Calculated properties

α-Al2O3 (space group R-3c), F on O's site next to Zr on Al's site, charge -1, spin 1/2, about C1 symmetry, nucleus: F with 1 Al at 1.73 Å and 1 Zr at 2.11 Å, part of the defect, 2.11 Å from the atom with the most spin by DD-PBE0 on HSE06 geometries => ¹⁹F isotropic hfc constant 57.1 MHz, ¹⁹F dipolar hyperfine coupling T (A∥ = A_iso + 2T) 58.4 MHz, Voronoi atomic spin population ρ 0.063 electrons